First-principles data

Q: What does HSE06 hybrid DFT give for Sc₃SeO₂ (Immm)?
A: The volume is 14.2 Å³ per atom.

Q: What does B1WC give for HgSc2Se4 (P-42m)?
A: The volume is 28.3 Å³ per atom.

Task: estimate the optB88-vdW result for LiZrPtGa (F4̄3m).
Answer: volume 15.9 Å³ per atom

Q: What does r2SCAN meta-GGA give for InGaAlAs3 (Cm)?
A: The hole mass (harmonic mean over directions) is 0.160 m_e, the shear modulus (Hill average) is 39.66 GPa, the Young's modulus (Hill average) is 99.73 GPa, the Poisson's ratio (Hill average) is 0.257 and the Vickers hardness (empirical estimate) is 5.989 GPa.

Task: estimate the r2SCAN meta-GGA result for ZrZn₅ (Cmmm).
Answer: lowest optical phonon at the zone centre (negative if imaginary) 86.29 cm⁻¹

Q: What does r2SCAN meta-GGA give for Y₂Ag₂Ga (Cmmm) (remark: without LO-TO splitting)?
A: The highest zone-center phonon is 178 cm⁻¹.

Q: What does DFT-LDA give for Cs2VI3F (Immm) (+3% uniaxial strain along [010], other dimensions held)?
A: The magnetic moment is 0.43 μB per atom.

Task: estimate the DFT (PBEsol) result for NaBaHgAs (F-43m).
Answer: shear modulus (Hill average) 9.68 GPa, Young's modulus (Hill average) 26.50 GPa, elastic constant C11 56.79 GPa, elastic constant C12 22.04 GPa and elastic constant C44 6.41 GPa

Q: What does r2SCAN meta-GGA give for Y₅SbBi₄ (Immm)?
A: The lattice constant a is 4.453 Å, the lattice constant b is 6.300 Å, the lattice constant c is 22.28 Å, the density is 7.449 g/cm³ and the mean distance to the nearest neighbour is 3.140 Å.

Task: estimate the DFT-LDA result for Mg₂PbSnS₄ (P2/m) (remark: doubtful: it includes the strain energy of another functional's geometry).
Answer: formation energy -1.01 eV per atom

Task: estimate the HSE06 hybrid DFT result for SiGe9 (I-4m2) (+0.8% uniaxial strain along [110]).
Answer: calculated smallest direct gap 0.933 eV, energy relative to the unstrained cell 0.499 meV/atom and uniaxial stress, positive in tension 0.879 GPa

Task: estimate the PET-OMAD-S (machine-learned potential) result for In₂SnPb (I4̄m2) (+2% uniaxial strain along [010], other dimensions held) (remark: doubtful: it relaxed to a cell whose proportions differ from the given one's by over 8%; without LO-TO splitting).
Answer: highest zone-center phonon 89 cm⁻¹